First-principles data

compound, symmetry, system, functional, remark, overall reaction energy per removed atom [eV]
sixfold-coordinated site on the α-AlF3 (01-12) surface, -, "reaction Al* + 3 F* + 3 SiH4(g) → Al vacancy + AlH3(g) + 3 SiH3F(g) at a top Al atom (originally bonded to 6 F), 1.92 nm² slab cell", RPBE//r2SCAN+rVV10, r2SCAN+rVV10 missed its lab check on which materials etch, 5.20
CdF2(111), -, "reaction Cd* + 2 F* + SiBr4(g) → Cd vacancy + CdFBr(g) + SiFBr3(g) at a top Cd atom (originally bonded to 7 F), 1.50 nm² slab cell", HSE06-D3(BJ)//r2SCAN+rVV10, r2SCAN+rVV10 missed its lab check on which materials etch, 2.61
HfF4(-111), -, "reaction Hf* + 4 F* + 2 Hacac(g) → Hf vacancy + HfF2(acac)2(g) + 2 HF(g) at a top Hf atom (originally bonded to 6 F), 1.78 nm² cell", RPBE//r2SCAN+rVV10, r2SCAN+rVV10 missed its lab check on which materials etch, 1.34
"ZrO2(-111) (monoclinic, fluorinated surface, 18.0 F/nm²)", -, "reaction Zr* + 4 F* + 3 C2H6(g) → Zr vacancy + ZrF(C2H5)3(g) + 3 HF(g) at a top Zr atom (originally bonded to 6 F; already out on the surface, 6.4 Å from its lattice site), rebuilt surface, 1.33 nm² simulation cell", HSE06-D3(BJ)//r2SCAN+rVV10, "r2SCAN+rVV10 missed its lab check on which materials etch; the last uptake includes an O atom's return to its site; the surface has many rebuilt forms, and lower ones may exist; the surface is metastable, as it has a lower form", 9.74
bulk GaF3 crystal, R-3c, etch reaction GaF3(s) + 2 CH3CN(g) → GaF3(CH3CN)2(g), HSE06-D3(BJ)//r2SCAN+rVV10, only r2SCAN+rVV10 has a lab check's verdict, 0.95
bulk ZnF2 crystal, P42/mnm, etch reaction ZnF2(s) + NMe3(g) → ZnF2(NMe3)(g), HSE06-D3(BJ)//r2SCAN+rVV10, only r2SCAN+rVV10 has a lab check's verdict, 1.54
bulk PbF2 crystal, Fm-3m, etch reaction PbF2(s) + HCl(g) → PbFCl(g) + HF(g), RPBE//r2SCAN+rVV10, only r2SCAN+rVV10 has a lab check's verdict, 1.04
amorphous HfOF2 (a-HfOF2), -, "reaction Hf* + 4 F* + 3 SiH4(g) → Hf vacancy + HfH3F(g) + 3 SiH3F(g) at a top Hf atom (originally bonded to 6 F), 1.39 nm² slab cell", HSE06-D3(BJ)//r2SCAN+rVV10, r2SCAN+rVV10 missed its lab check on which materials etch; one site of one small amorphous model, 5.94
bulk SnF4 crystal, I4/mmm, etch reaction SnF4(s) + 3 H2(g) → SnH3F(g) + 3 HF(g), RPBE//r2SCAN+rVV10, only r2SCAN+rVV10 has a lab check's verdict, 1.10
fluorinated rutile SnO2(110) (9.3 F/nm²), -, "reaction Sn* + 4 F* + 2 Zn(C2H5)2(g) → Sn vacancy + SnF2(C2H5)2(g) + 2 ZnF(C2H5)(g) at a top Sn atom (originally bonded to 5 O and 1 F), 1.29 nm² slab cell", rev-vdW-DF2//r2SCAN+rVV10, r2SCAN+rVV10 missed its lab check on which materials etch; sensitive to the slab's thickness, 3.05
(-111) surface of β-ZrF4, -, "reaction Zr* + 4 F* + 4 SiI4(g) → Zr vacancy + ZrI4(g) + 4 SiFI3(g) at a top Zr atom (originally bonded to 6 F), 1.80 nm² slab cell", ωB97M-V//r2SCAN+rVV10, r2SCAN+rVV10 missed its lab check on which materials etch, 1.82
"fluorinated bixbyite In2O3(111), with 3.4 F per nm²", -, "reaction In* + 3 F* + H2O(g) → In vacancy + InF2(OH)(g) + HF(g) at a top In atom (originally bonded to 3 O and 3 F), 1.78 nm² cell", ωB97M-V//r2SCAN+rVV10, r2SCAN+rVV10 missed its lab check on which materials etch, 6.91
CuCl2(001), -, "reaction Cu* + 2 Cl* + PF3(g) → Cu vacancy + CuCl2(PF3)(g) at a top Cu atom (originally bonded to 4 Cl), 1.67 nm² slab cell", rev-vdW-DF2//r2SCAN+rVV10, not checked against measurements; a lower magnetic state may exist; its electronic state is in doubt, 2.26
bulk NiF2 crystal, P42/mnm, etch reaction NiF2(s) + 2 HBr(g) → NiBr2(g) + 2 HF(g), rev-vdW-DF2//r2SCAN+rVV10, only r2SCAN+rVV10 has a lab check's verdict, 1.00
BaF2(111), -, "reaction Ba* + 2 F* + 2 NH3(g) → Ba vacancy + BaF2(NH3)2(g) at a top Ba atom (originally bonded to 7 F), 1.48 nm² cell", RPBE//r2SCAN+rVV10, not checked against measurements, 3.35
bulk Y2O3 crystal, Ia-3, etch reaction 1/2 Y2O3(s) + 3 CH3SH(g) → Y(SCH3)3(g) + 1.5 H2O(g), RPBE//r2SCAN+rVV10, only r2SCAN+rVV10 has a lab check's verdict, 2.89
bulk TiO2 crystal, I41/amd, etch reaction TiO2(s) + 4 CF3COOH(g) → Ti(CF3COO)4(g) + 2 H2O(g), HSE06-D3(BJ)//r2SCAN+rVV10, only r2SCAN+rVV10 has a lab check's verdict; the last uptake includes an O atom's return to its site, 1.36
chlorinated (-111) facet of m-HfO2 carrying 9.2 Cl per square nanometre, -, "reaction Hf* + 4 Cl* + 4 NH3(g) → Hf vacancy + Hf(NH2)4(g) + 4 HCl(g) at a top Hf atom (originally bonded to 4 O and 3 Cl), 1.31 nm² slab cell", rev-vdW-DF2//r2SCAN+rVV10, r2SCAN+rVV10 missed its lab check on which materials etch; includes the strain of a crowded layer; may include a rearrangement of the surface, 4.82
bulk HfF4 crystal, C2/c, etch reaction HfF4(s) + en(g) → HfF4(en)(g) (en = ethylenediamine), HSE06-D3(BJ)//r2SCAN+rVV10, only r2SCAN+rVV10 has a lab check's verdict, 0.51
CuBr(110), -, "reaction Cu* + Br* + 2 PMe3(g) → Cu vacancy + CuBr(PMe3)2(g) at a top Cu atom (originally bonded to 3 Br), 1.78 nm² slab cell", HSE06-D3(BJ)//r2SCAN+rVV10, "not checked against measurements; the whole slab distorted, so it may not be the real surface", -0.08